| Formula | Space group | Case | Theory | Remark | Result |
|---|---|---|---|---|---|
| wurtzite AlN | P63mc | Si on Al's site next to a vacancy of N, charge -1, spin 1/2, about Cs symmetry, nucleus: N with 4 Al at 1.86 to 1.93 Å, 3.52 Å from the atom with the most spin, mean of 2 alike | HSE06 | - | isotropic ¹⁴N hyperfine coupling a 26.3 MHz; axial ¹⁴N hyperfine coupling b (A∥ = a + 2b) 2.35 MHz; quadrupole coupling eQVzz/h of ¹⁴N -0.23 MHz; field-gradient asymmetry η 0.77; net spin on the atom (in its Voronoi cell) 0.056 electrons; net s spin on the atom (in its PAW sphere) 0.009 electrons |
| wurtzite GaN | P63mc | Ir on Ga's site, charge 0, spin 1, about Cs symmetry, nucleus: N with 3 Ga at 1.91 to 1.96 Å and 1 Ir at 2.04 Å, 2.04 Å from the atom with the most spin, mean of 2 alike | r²SCAN on HSE06 geometries | in a test radical the isotropic part was over 25% off the all-electron value | isotropic ¹⁴N hyperfine coupling a 10.5 MHz; axial ¹⁴N hyperfine coupling b (A∥ = a + 2b) 2.41 MHz |
| BN | F-43m, No. 216 | carbon–beryllium defect pair (CN–BeB), charge -1, spin 1/2, about C3v symmetry, nucleus: N with 3 B at 1.53 Å and 1 Be at 1.63 Å, 2.76 Å from the atom with the most spin, mean of 3 alike | r²SCAN on HSE06 geometries | in a test radical the isotropic part was over 25% off the all-electron value | isotropic ¹⁴N hyperfine coupling a 4.87 MHz; axial ¹⁴N hyperfine coupling b (A∥ = a + 2b) 1.67 MHz |